crystal, system, method, remark, result
Al-vacancy defect near the interface of pseudomorphically strained Al0.25Ga0.75N on GaN(0001), "6.1 Å into the Al0.25Ga0.75N from interface 2, the N face, (000-1), of GaN against Al0.25Ga0.75N, at a site bonded to 4 N", TASK, one site in one model; the defect moves or rebonds away from this site; a broken-symmetry spin state; the same calculation in HSE06 missed its lab check, effective correlation energy U_eff at charge state +2 -1.02 eV; effective correlation energy U_eff at charge state +1 0.35 eV
N on O's site near the interface of amorphous HfO2 on amorphous InGaZn4O7, "0.8 Å into the amorphous InGaZn4O7 from interface 2, at a site bonded to 1 Hf + 1 In + 2 Zn", hybrid DFT (HSE06), one site in one model; includes a wider rearrangement of the stack; this method missed its lab check, effective correlation energy U_eff at charge state 0 -0.86 eV
interstitial O near the interfaces of SiO2 on 4H-SiC(0001) and (000-1), "2.0 Å into the amorphous SiO2 from interface 2, the C face, (000-1), of 4H-SiC against SiO2, bonded to 1 O + 1 Si at charge 0, bonded to 2 Si at charge -2", hybrid DFT (HSE06), one site in one model; its rebonding leaves an atom further out short of a bond; not converged with the cell's size; its depth differs with its charge; this method missed its lab check, effective correlation energy U_eff at charge state -1 1.02 eV
interstitial O near the interface of amorphous Al2O3 on amorphous InGa3Zn2O8, "2.2 Å into the amorphous InGa3Zn2O8 from interface 1, bonded to 1 Al + 1 In + 1 Zn at charge +2, bonded to 2 Al + 1 Ga + 1 Zn at charge -2", TASK, one site in one model; includes a wider rearrangement of the stack; the defect moves or rebonds away from this site; not converged with the cell's size; the same calculation in HSE06 missed its lab check, effective correlation energy U_eff at charge state +1 0.50 eV
N vacancy near the SiO2/polar-Al0.25Ga0.75N interfaces, "3.2 Å into the Al0.25Ga0.75N from interface 2, the N face, (000-1), of Al0.25Ga0.75N against SiO2, at a site bonded to 2 Al + 2 Ga", TASK, one site in one model; includes a wider rearrangement of the stack; not converged with the cell's size; the same calculation in HSE06 missed its lab check, effective correlation energy U_eff at charge state +2 0.03 eV; effective correlation energy U_eff at charge state +1 2.43 eV; effective correlation energy U_eff at charge state 0 -0.02 eV
O_i near the m-HfO2(001)/a-SiO2 interface, "2.3 Å into the monoclinic HfO2 from interface 2, bonded to 3 Hf at charge 0, bonded to 3 Hf at charge -2", HISS, one site in one model; the defect moves or rebonds away from this site; its depth differs with its charge; the same calculation in HSE06 missed its lab check, effective correlation energy U_eff at charge state -1 -0.44 eV
interstitial O near the interface of amorphous HfO2 on amorphous InGaZnO4, "0.7 Å into the amorphous InGaZnO4 from interface 1, bonded to 1 In + 1 O at charge +1, bonded to 1 Ga + 1 In + 1 Zn at charge -2", hybrid DFT (HSE06), one site in one model; the defect moves or rebonds away from this site; its depth differs with its charge; this method missed its lab check, effective correlation energy U_eff at charge state 0 1.35 eV
interstitial Si near the interface of HfO2/SiO2 on Si(001), "2.6 Å into the amorphous SiO2 from interface 1, the upper (001) face of Si against SiO2, bonded to 2 O at charge +2, bonded to 1 O + 2 Si at charge -2", hybrid DFT (HSE06), one site in one model; includes a wider rearrangement of the stack; the defect moves or rebonds away from this site; its depth differs with its charge; this method missed its lab check, effective correlation energy U_eff at charge state +1 -0.12 eV